Computed values

According to DFT (r2SCAN), Mg3Ga2O6 [#160] ((0001) in-plane biaxial strain of -0.8%) has a unit-cell parameter a of 3.190 angstrom, a cell length c of 40.92 angstrom, a density of 4.260 g/cm3, a mean nearest-neighbour distance of 1.942 angstrom, a min. Mg–1NN distance of 1.937 angstrom and a distance from Mg to its farthest first-shell neighbor of 1.972 angstrom.

According to DFT (r2SCAN), K2NaInI4 [#10] (ε_[010] = +1.5%, uniaxial) has a unit-cell parameter a of 8.429 angstrom, a lattice parameter b of 4.962 angstrom, a cell length c of 8.515 angstrom, a density of 3.584 g/cm3, a mean nearest-neighbour distance of 3.406 angstrom and a min. Na–1NN distance of 3.326 angstrom.

At the DFT (r2SCAN) level, TiMo5 [#12] shows a unit-cell parameter a of 9.442 angstrom, a lattice parameter b of 4.454 angstrom, a cell length c of 5.434 angstrom, a density of 9.362 g/cm3, a mean nearest-neighbour distance of 2.702 angstrom and a β angle of the conventional unit cell of 125.0 degrees.

According to DFT (r2SCAN), CaMg2CdO4 [#65] has a unit-cell parameter a of 6.385 angstrom, a lattice parameter b of 9.075 angstrom, a cell length c of 3.221 angstrom, a density of 4.718 g/cm3, a mean nearest-neighbour distance of 2.263 angstrom and a min. Mg–1NN distance of 2.268 angstrom.

According to DFT (r2SCAN), KBeSb [#187] has a unit-cell parameter a of 4.215 angstrom, a cell length c of 5.432 angstrom, a density of 3.375 g/cm3 and a mean nearest-neighbour distance of 2.838 angstrom.

According to DFT (r2SCAN), Mn2N [P63/mmc] (+2.4% biaxial strain in the (0001) plane) has a unit-cell parameter a of 2.669 angstrom, a cell length c of 8.648 angstrom, a density of 7.714 g/cm3, a mean nearest-neighbour distance of 1.963 angstrom, a min. N–1NN distance of 1.963 angstrom and a distance from N to its farthest first-shell neighbor of 1.963 angstrom. As measured, unstrained Mn2N (phase not stated) has a density of 6.51 g/cm³ (X-ray). As measured, unstrained Mn2N (ζ, hP3, P63/mmc) has a = 2.83 Å.

At the hybrid DFT (HSE06) level, Cd4HgS5 [I-4m2] shows a unit-cell parameter a of 4.168 angstrom, a cell length c of 29.45 angstrom, a density of 5.261 g/cm3 and a mean nearest-neighbour distance of 2.550 angstrom. Experimentally, Cd4HgS5 (phase not stated) has a density of 5.492 g/cm³ (orthorhombic, X-ray density from lattice parameters).

At the DFT (r2SCAN) level, Ba2NH [P-3m1] shows a unit-cell parameter a of 3.915 angstrom, a cell length c of 6.943 angstrom, a density of 5.219 g/cm3 and a mean nearest-neighbour distance of 2.792 angstrom.

At the DFT (r2SCAN) level, Cd2Sn3O8 [#12] (at 4.5 gigapascals) shows a unit-cell parameter a of 10.84 angstrom, a lattice parameter b of 6.268 angstrom, a cell length c of 5.313 angstrom, a density of 6.918 g/cm3, a mean nearest-neighbour distance of 2.070 angstrom and a min. Cd–1NN distance of 2.197 angstrom.

At the hybrid DFT (HSE06) level, MgCdTe2 [#160] (ε_[0001] = -3%, uniaxial) shows a unit-cell parameter a of 4.647 angstrom, a cell length c of 21.84 angstrom, a density of 4.781 g/cm3, a mean nearest-neighbour distance of 2.787 angstrom, a min. Te–1NN distance of 2.766 angstrom and a distance from Te to its farthest first-shell neighbor of 2.830 angstrom.

At the DFT (r2SCAN) level, SrCaN4 [C2] (+1% uniaxial strain along [010]) shows a unit-cell parameter a of 6.429 angstrom, a lattice parameter b of 4.070 angstrom, a cell length c of 6.657 angstrom, a density of 3.614 g/cm3, a mean nearest-neighbour distance of 1.617 angstrom and a min. Ca–1NN distance of 2.313 angstrom.

At the DFT (r2SCAN) level, CaLa2Zn3 [#123] shows a unit-cell parameter a of 3.734 angstrom, a cell length c of 11.16 angstrom, a density of 5.487 g/cm3 and a mean nearest-neighbour distance of 3.224 angstrom.

According to DFT (r2SCAN), K5AgO2Po [#123] has a unit-cell parameter a of 5.409 angstrom, a cell length c of 9.385 angstrom, a density of 3.292 g/cm3 and a mean nearest-neighbour distance of 2.580 angstrom.

According to DFT (PBEsol), Mg2GeO4 [#227] (at 6 gigapascals) has a unit-cell parameter a of 8.171 angstrom, a density of 4.511 g/cm3, a mean nearest-neighbour distance of 1.851 angstrom, a min. Mg–1NN distance of 2.039 angstrom, a distance from Mg to its farthest first-shell neighbor of 2.039 angstrom and a volume change of -3.217 %. In experiments on Mg2GeO4 (spinel, Fd-3m) at ambient pressure, a = 8.248 Å and the density is 4.389 g/cm³ (single crystal, 298 K).

At the DFT (r2SCAN) level, Rb4SSe [P4/mmm] (-1% biaxial strain in the (001) plane) shows a unit-cell parameter a of 5.533 angstrom, a cell length c of 7.981 angstrom, a density of 3.078 g/cm3, a mean nearest-neighbour distance of 3.389 angstrom, a min. Rb–1NN distance of 3.378 angstrom and a distance from Rb to its farthest first-shell neighbor of 4.104 angstrom.

According to hybrid DFT (HSE06), Ag2ZnSiSSe3 [#8] ((100) in-plane biaxial strain of -2.4%) has a unit-cell parameter a of 7.791 angstrom, a lattice parameter b of 7.672 angstrom, a cell length c of 7.108 angstrom, a density of 5.240 g/cm3, a mean nearest-neighbour distance of 2.319 angstrom and a min. Se–1NN distance of 2.273 angstrom.

According to hybrid DFT (HSE06), thortveitite-type Sc2Ge2O7 [C2/m] has a unit-cell parameter a of 6.544 angstrom, a lattice parameter b of 8.719 angstrom, a cell length c of 4.923 angstrom, a density of 4.208 g/cm3, a mean nearest-neighbour distance of 1.803 angstrom and a β angle of the conventional unit cell of 102.7 degrees.

At the DFT (r2SCAN) level, w-BN (ε_[1-100] = -1.2%, uniaxial) shows a unit-cell parameter a of 2.525 angstrom, a cell length c of 4.214 angstrom, a density of 3.519 g/cm3, a mean nearest-neighbour distance of 1.548 angstrom, a min. B–1NN distance of 1.548 angstrom and a distance from B to its farthest first-shell neighbor of 1.578 angstrom. In experiments on unstrained BN (wurtzite, P63mc), a = 2.55, c = 4.213 Å (after annealing) and the density is 3.47 g/cm³ (calculated from X-ray data).

At the hybrid DFT (HSE06) level, Y2Se3 [C2/m] (+1.5% biaxial strain in the (001) plane) shows a unit-cell parameter a of 7.202 angstrom, a lattice parameter b of 12.46 angstrom, a cell length c of 6.984 angstrom, a density of 4.678 g/cm3, a mean nearest-neighbour distance of 2.846 angstrom and a min. Y–1NN distance of 2.841 angstrom. Experiment gives unstrained Y2Se3 (Fddd) a density of 5.13 g/cm³.

According to DFT (r2SCAN), MoCoRh5Ga [#47] has a unit-cell parameter a of 3.728 angstrom, a lattice parameter b of 5.332 angstrom, a cell length c of 5.413 angstrom, a density of 11.41 g/cm3 and a mean nearest-neighbour distance of 2.644 angstrom.

At the hybrid DFT (HSE06) level, KRbMg3GeP4 [#3] shows a unit-cell parameter a of 5.971 angstrom, a lattice parameter b of 5.982 angstrom, a cell length c of 7.656 angstrom, a density of 2.572 g/cm3, a mean nearest-neighbour distance of 2.679 angstrom and a β angle of the conventional unit cell of 111.5 degrees.

At the DFT (r2SCAN) level, chalcopyrite CdSnAs2 [#122] shows a unit-cell parameter a of 6.144 angstrom, a cell length c of 12.03 angstrom, a density of 5.574 g/cm3, a mean nearest-neighbour distance of 2.634 angstrom and a mean separation ⟨d⟩ between tin and its 4 closest neighbors of 2.626 angstrom. Measurements on it find a = 6.094, c = 11.918 Å (chalcopyrite, x-ray diffraction) and a density of 5.72 g/cm³ (chalcopyrite).

According to DFT (PBEsol), LiSrP [Cmcm] has a unit-cell parameter a of 4.346 angstrom, a lattice parameter b of 7.525 angstrom, a cell length c of 7.913 angstrom, a density of 3.222 g/cm3, a mean nearest-neighbour distance of 2.737 angstrom and a mean separation ⟨d⟩ between strontium and its 12 closest neighbors of 3.195 angstrom.

According to DFT (r2SCAN), MgZnO2 [#123] (at 5 gigapascals) has a unit-cell parameter a of 2.974 angstrom, a cell length c of 4.198 angstrom, a density of 5.442 g/cm3, a mean nearest-neighbour distance of 2.099 angstrom, a min. Mg–1NN distance of 2.099 angstrom and a distance from Mg to its farthest first-shell neighbor of 2.103 angstrom.